Computed values

[HSE06 on r²SCAN geometries] InGaZnO4 in the amorphous state, H atom (of a hydroxyl; nearest O at 0.987 and 1.77 Å; its O has Ga at 1.89 Å (which has 4 O), In at 2.25 Å (6 O)) at interstitial H (charge -1; as a hydroxyl; nearest metals Ga at 2.5 Å, Ga at 2.7 Å, In at 2.8 Å, Ga at 3.2 Å and Zn at 3.2 Å) (remark: such values missed their lab check, which had only other elements; a learned potential made the glass; it may ionize in a larger cell; metals trap two of the electrons, and in HSE06 such forms are almost never as stable as charge +1; includes a lasting rearrangement of the glass): quadrupole coupling C_Q of ²H = 0.229 MHz, field-gradient asymmetry η = 0.06